Computed values

bare θ-TaN(0001), ending in Ta, N atom (in C2H6N; bonded to 2 C, and to 3 Ta of the surface) of reacted SiMe2(NMe2)2 (split into C4H12NSi (on Ta) and C2H6N (on Ta)), coverage 1.12 per nm² by r2SCAN+rVV10 (remark: the surface is metastable, as it has a lower form; other products may be lower) → r(N-C) 1.48 Å, shortest N–Ta bond length to the surface 2.29 Å, longest adsorbate–surface N–Ta bond 2.35 Å, vertical position with respect to the top non-H surface atom prior to adsorption 1.6 Å